Calculated properties

When Sc segregated to the Σ7 (21-30)[0001] symmetric tilt GB in hexagonal close-packed Ru (dopant on Ru site, 3.28 dopant atoms/nm²) is calculated with r2SCAN meta-GGA, the shortest scandium-ruthenium distance is 2.76 Å, the scandium solute charge by Bader partitioning is 1.61 e and the change in grain boundary normal expansion with respect to the clean boundary is 0.16 Å.